Simulation summary

HSE06 on r²SCAN geometries run on a-InGaZnO4, O atom (neighbours Ga at 1.82 Å (which has 4 O), Ga at 1.84 Å (4 O), Zn at 2.05 Å (6 O); 2.88 Å from the defect) at an O vacancy (charge 0; the missing O was bonded to 2 Ga and 1 Zn; nearest metals Ga at 1.1 Å, Zn at 2.1 Å, Ga at 2.8 Å, Ga at 3.0 Å and Ga at 3.2 Å) (remark: such values missed their lab check; a learned potential made the glass; the sign means little, as η is near 1) finished: oxygen-17 quadrupolar coupling C_Q = 5.71 MHz, asymmetry parameter η of the electric field gradient tensor = 0.94
r2SCAN run on a-InGaZnO (In:Ga:Zn = 2:1:1), O atom (bonded to 2 In and 1 Ga; 2.76 Å from the defect) at an O vacancy holding two H (charge +2; as one H on metal and a hydroxyl; the missing O was bonded to 2 Ga and 1 Zn; nearest metals Ga at 1.8 Å, Ga at 1.9 Å, Zn at 2.1 Å, Ga at 2.5 Å and Ga at 3.7 Å) (remark: such values missed their lab check; a learned potential made the glass) finished: oxygen-17 quadrupolar coupling C_Q = 5.59 MHz, asymmetry parameter η of the electric field gradient tensor = 0.34